[r2SCAN+rVV10 with HSE06 band edges] P21/m Nb2Se3(10-1)/I23 Bi12SiO20(100) stack (remark: this method failed a lab check: a barrier's change between two metals on one substrate): p-type Schottky barrier = 2.60 eV
[r2SCAN with HSE06 band edges] a-ZrO2–crystalline Ir interface, interfacial oxygen 7 nm⁻² (remark: a learned potential made the glass; doubtful): p-type Schottky barrier = 2.138 eV